Calculated properties

formula, symmetry, system, functional, volume [Å³ per atom]
MgZn3SSe3, Pm, -1% biaxial strain in the (001) plane, MACE-MPA-0 (machine-learned potential), 23.5
Cd2In, I4/mmm, -, PBE+D3(BJ), 23.6